DFT results

Compound  Space group  System  Theory  Remark  Result
AlSbO4·H2O  P-1  -  r²SCAN  -  E_form -1.73 eV per atom
monoclinic LaO₆RuSrZn  P2₁  -  r²SCAN  -  largest atom-resolved magnetic moment 1.53 Bohr magnetons; volume magnetization μ0M 0.00 T; energetic preference for ferromagnetism over the lowest-lying alternative ordering -17 meV per magnetic atom
Pt5SnSi  P4/mmm  -  r2SCAN+rVV10  -  net spin moment 0.00 μB/atom
orthorhombic Ni₂Sc₂Sn  Cmmm  -  r²SCAN  -  bulk modulus K 103 GPa
tetragonal BaNa₂S₄Si  I-42m  -  HSE06  -  calculated band gap 3.97 eV
monoclinic AsCoHf₂  P2₁/m  -  r²SCAN  -  D_calc 11.91 g/cm3; formation energy with respect to competing phases 23 meV/atom; atomization energy per atom 5.84 eV per atom; density of states at the Fermi level 0.51 per eV per atom
tetragonal Fe₄NbTi₅  P4/mmm  -  r²SCAN  -  volume per atom 13.7 Å^3/atom
monoclinic La₃O₆Y  Cm  -  r²SCAN  -  shear modulus G 48 GPa; elastic modulus (E) 129 GPa
Sc2Se2S  Fddd  light: lamp, lifetime: 1, gap: HSE06, bands: semilocal  a photovoltaic cell's simulation (drift-diffusion, with HSE06's gap and AMSET on r2SCAN's bands)  -  η_cell under lamp irradiation 2.29 %; open-circuit voltage under lamp illumination 0.35 V; short-circuit photocurrent normalised to incident optical power from the lamp 107 mA/W; J–V curve fill factor under lamp irradiation 62 %
orthorhombic Ba₂O₅S  Ibam  -  r²SCAN  -  net spin moment 0.00 μB/atom
cubic perovskite CrO₃Sr  -  (211) surface  r²SCAN  -  surface formation energy 0.76 J/m^2
rhombohedral Ge₅Mn₁₂  R32  -  r²SCAN  -  volume per atom 14.7 Å^3/atom
orthorhombic AlCo₂Er₂  Immm  -  r²SCAN  -  bulk modulus K 91 GPa
SrSn3Te4  R-3m  -  r2SCAN+rVV10  -  E_form -0.68 eV per atom
Fe8Ga  R-3  -  r²SCAN  -  volume per atom 11.9 Å^3/atom
rhombohedral Co₃Mn₄  R-3  (14-50) surface  r²SCAN  -  surface formation energy 2.35 J/m^2
YAl  Pm-3m  -  r²SCAN  -  volume per atom 23.4 Å^3/atom
Ta3S2  I4/mmm  (001) surface  r2SCAN+rVV10  -  electron work function 3.89 eV
cubic AlKO₂  Fd-3m  -  r²SCAN  -  net spin moment 0.00 μB/atom
SrNiAl4Si2  P4/mmm  -  r²SCAN  -  shear modulus G 62 GPa; elastic modulus (E) 152 GPa
Ti2NbAl5  P4/mbm  double counting: fixed, bands: r2scan, kelvin: 600  r2SCAN+DMFT at 600 K with a fixed double counting, paramagnetic  -  DMFT-calculated electronic gap of the paramagnet 0.0 eV; effective mass enhancement from dynamical mean-field theory 1.14; equal-time local moment from DMFT 1.705 Bohr magnetons
monoclinic Li₃O₁₆Ti₆Zn₃  P2₁  -  r2SCAN+U  the magnetic order is undecided  largest atom-resolved magnetic moment 0.58 Bohr magnetons; volume magnetization μ0M 0.00 T; energetic preference for ferromagnetism over the lowest-lying alternative ordering -1 meV per magnetic atom
LaBi  Fm-3m  -  r²SCAN  -  net spin moment 0.00 μB/atom
orthorhombic S₄SnSr₂  Ama2  -  r²SCAN  -  ε∞ (r2SCAN) 4.82